Simulation summary

compound & symmetry & case & method & remark & result \\
\hline
Al$_3$CoCr$_2$ & P4/mmm & - & HISS & not the ground state; doubtful: it relaxed to a cell whose proportions differ from the given one's by over 8% & bulk modulus B$_0$ 111 GPa \\
Au$_2$Y$_2$SO$_3$ & Pm & - & GGA-PBEsol & - & Debye temperature Θ$_D$ from the average sound velocity 221.3 K \\
AlIn$_2$As$_3$ & P$\bar{3}$m1 & - & HSE & doubtful: it includes the strain energy of another functional's geometry & heat of formation -0.13 eV per atom \\
Ge$_3$Sb$_4$ & Fd$\bar{3}$m & - & r2SCAN+SOC & - & mean atomic volume 28.6 A^3/atom \\
Al$_3$Rh$_2$Ti & P4/mmm & -0.75% (001) biaxial strain & HISS & without LO-TO splitting & maximum zone-center phonon frequency (no LO-TO splitting) 404 1/cm \\
Mg$_2$Ba$_2$P$_2$O & I4/mmm & - & mBEEF & doubtful & reciprocal of the direction-averaged inverse hole effective mass 0.874 mₑ \\
AuSi & Immm & - & AM05 & - & heat of formation 0.06 eV per atom \\
ZrTe2 & R-3m & +0.5% biaxial strain in the (0001) plane & r2SCAN+D3(BJ) & - & ε$_{zz}$ (z normal to the (0001) plane) -0.246 % \\
AlFeReCr & Pmmm & - & mTASK & - & D(E) averaged from about 0.4 eV below to about 0.4 eV above E$_F$ 0.681 states/eV per atom \\
CaLa2ZrO6 & R3 & - & GGA-PBEsol & - & mean atomic volume 14.7 A^3/atom \\
SnTi$_2$S$_5$Se & P3m1 & - & PBEsol+DMFT & - & computed electronic band gap 0.00 eV \\
GaAgTe$_2$O$_8$ & C2/m & - & r2SCAN50 & - & computed electronic band gap 5.92 eV \\